DFT results

Calculations on Y₂Ir₃Al (R3̄m) with DFT-r2SCAN yield an absorption of a small sphere in water (400 to 700 nm) of 14 μm²/μm³ and an absorption of a small sphere in water (700 to 1350 nm) of 4.9 μm²/μm³.
Calculations on PaNp5S6 (C2/m) with DFT-HSE06 yield a theoretical band gap of 0.00 eV.
Calculations on EuH₂SiO₄ (I4̄2d) with DFT-HSE06 yield a theoretical band gap of 3.01 eV.
Calculations on Li₄Cu₃O₆ (Cm) with DFT-r2SCAN yield a mean Bader charge (Li) of 0.89 e, a mean Bader charge (Cu) of 1.20 e and a mean Bader charge (O) of -1.19 e.